PBEsol run on hexagonal InCuGa2O4 in P-6m2, hexagonal, F_O defect (next to 1 Cu and 3 Ga), on 1 of 16 sublattice sites finished: a = 2.992 Å, length of lattice vector c = 12.50 Å, mean dopant–neighbour distance over the 4 closest atoms = 2.101 Å, relative variation of the volume per atom = 3.009 %